{"compound": "Fe3SnSe2", "space_group": "P63/mmc, hexagonal", "method": "LDA", "computed bandgap [eV]": 0.0}
{"compound": "RuCo5", "space_group": "Cmmm, orthorhombic", "method": "HSE06", "remark": "doubtful: it relaxed to a cell whose proportions differ from the given one's by over 8%", "computed bandgap [eV]": 0.0}